Within LAK on r²SCAN geometries, an In atom (bonded to 5 O; 2.86 Å from the defect) at interstitial H (charge -1; as H on metal; nearest metals In at 1.9 Å, In at 2.0 Å, In at 2.9 Å, Zn at 3.1 Å and Zn at 3.4 Å) in amorphous In-Zn mixed oxide with a molar In-to-Zn ratio of 5:1 (remark: such values missed their lab check, which had only other elements; a learned potential made the glass; usually not the lowest form at this charge) is found to have a ¹¹⁵In C_Q of 272 MHz.